First-principles data

Crystal	Space group	Case	Functional	Result
dicobalt boride	P6₂22	-	r2SCAN	rigidity modulus 102 GPa; modulus of elasticity in tension 273 GPa
Cu₂Nb₂B	P2₁/m	-	r2SCAN	magnetic moment 0.00 μB per atom
AlZnCuSe₃	C222₁	-	r2SCAN	crystal density 4.95 g/cm³; energy relative to competing phases 2 meV per atom; cohesion energy 3.54 eV/atom
CoSb₂Te₅	C2/m	-	r²SCAN+rVV10	formation energy from the elements -0.04 eV/atom
MnThSiN	P4/nmm	-	r2SCAN	mean atomic volume 18.0 Å^3/atom
Pd₂CoMn₃	P4/mmm	-	r2SCAN	site magnetic moment (max.) 4.10 μ_B; saturation magnetization 1.95 T; abs(P(E_F)) 27 %; E(lowest non-FM order) − E(FM) 32 meV per magnetic atom
WCuF₈	Pnma	-	r²SCAN+rVV10	computed electronic band gap 1.81 eV
MgTe	F-43m	(110) surface	r2SCAN	ionisation energy 6.10 eV
Al₁₁In₆Sc₄Mn₃O₃₆	P321	-	r2SCAN	crystal density 5.03 g/cm³; energy relative to competing phases 45 meV per atom; cohesion energy 5.88 eV/atom
CoNaH₄	Imma	-	HSE06	computed E_g^dir 0.90 eV
CuNiO2	C2/m	(10-1) surface	r²SCAN+U	specific surface energy 0.79 J m⁻²
FeZnMg₁₄O₁₆	Pmmm	-	r²SCAN+U	formation energy from the elements -2.85 eV/atom